Computed values

According to DFT-PBEsol, Mg4ZnGa (P4/mmm) (+3% uniaxial strain along [100], other dimensions held) (remark: doubtful) has a strain energy per atom of 3.400 meV/atom.

According to DFT-PBEsol, Pd9InSn2 (No. 123) (remark: doubtful: two programs disagree under PBEsol) has a refractive index at 193 nm of 1.496.